DFT results

When the gas-phase ion-pair formation e⁻ + RhCp(CO)(PF3) → Rh(CO)(PF3)⁺ + Cp⁻ + e⁻ is calculated with r²SCAN-D4//ωB97X-D3(BJ) (remark: not checked against measurements), the thermochemical threshold energy at 0 K is 9.77 eV.
We ran vdW-DF2 on Si(nPr)Cl3 adsorbed on bare Cu(111) (coverage 1.14 per nm², reacted: split into SiC3H7Cl2 (on Cu) and Cl (on Cu), 1 Si-Cl bond opened) (remark: the same calculation in r2SCAN+rVV10 missed its lab check; other products may be lower) and found that its reactive adsorption energy from the gas (negative if exothermic) is -0.52 eV.
When HfO2 in the orthorhombic Pbcn structure with 3.12% Ba on the cation sublattice and 1.56% charge-compensating vacancies on the O sublattice (polar-phase (001) in-plane lattice, ε_∥ = -1%, this phase in its lowest-energy epitaxial orientation, single quasirandom Hf31BaO63 supercell) is calculated with r²SCAN+rVV10, the mean Bader charge of Ba is 1.55 e, the mean Bader charge of Hf is 2.73 e and the mean Bader charge of O is -1.37 e.
When Al adlayer on the Rh(211) surface (cell cross-section 1.07 nm^2) is calculated with RPBE//rev-vdW-DF2 (remark: not checked against measurements), the mean formation energy per adsorbate (0.9 per nm², against Al(s)) is -1.81 eV, the mean formation energy per adsorbate (3.7 per nm², against Al(s)) is -1.81 eV, the mean formation energy per adsorbate (5.6 per nm², against Al(s)) is -1.78 eV, the mean formation energy per adsorbate (7.5 per nm², against Al(s)) is -1.62 eV, the mean formation energy per adsorbate (11.2 per nm², against Al(s)) is -1.46 eV and the mean formation energy per adsorbate (15.0 per nm², against Al(s)) is -1.09 eV.